crystal & symmetry & method & bulk modulus B [GPa] \\
\hline
Nb4C2SbAs & P-6m2 & r2SCAN meta-GGA & 196 \\
hexagonal Al$_2$SrO$_4$ & P6$_3$, No. 173 & r2SCAN meta-GGA & 88 \\
SnScY$_2$C & P4/mmm, No. 123 & r2SCAN meta-GGA & 92 \\
BaAu2SnSeS3 & P1 & r2SCAN+rVV10 & 34 \\
Zr2CBi2 & R-3m & r2SCAN+rVV10 & 58 \\
In$_3$Pt$_2$RhY$_3$ & P$\bar{6}$2m, No. 189 & r2SCAN meta-GGA & 108 \\
RbAuI6 & P-1 & r2SCAN+rVV10 & 11 \\
SnGa$_2$Ca & P4/mmm, No. 123 & r2SCAN meta-GGA & 50 \\
CoCs$_3$Br$_5$ & I4/mcm, No. 140 & r2SCAN+U+rVV10 & 14 \\
BaCu2Zn2 & C2/c & r2SCAN meta-GGA & 49 \\
SnZnTi & Amm2, No. 38 & r2SCAN meta-GGA & 102 \\
SrFePO$_4$F$_2$ & P2$_1$/c, No. 14 & r2SCAN+U & 94 \\
AlSr$_3$O$_4$F & I4/mcm, No. 140 & r2SCAN meta-GGA & 100 \\
NiTeO$_4$ & P2/m, No. 10 & r2SCAN+U+rVV10 & 72 \\
Pd$_4$YLa$_2$Ge$_3$ & P$\bar{4}$m2, No. 115 & r2SCAN meta-GGA & 99 \\
TiSiAs & P4/nmm, No. 129 & r2SCAN meta-GGA & 134 \\
AlPt$_4$Y & Cmmm, No. 65 & r2SCAN meta-GGA & 186 \\
ScCuZnAl & F-43m & r2SCAN meta-GGA & 107 \\
Hf5Mn4In & P4/mmm & r2SCAN meta-GGA & 118 \\
VNdO$_3$ & P$\bar{1}$, No. 2 & r2SCAN+U & 186 \\
La4GeBiN & Cmcm & r2SCAN+rVV10 & 64 \\
InPd$_9$Fe$_2$ & P4/mmm, No. 123 & r2SCAN meta-GGA & 176 \\
ZrCrCo & Amm2 & r2SCAN meta-GGA & 110 \\
BaSrSi & Pnma & r2SCAN meta-GGA & 29 \\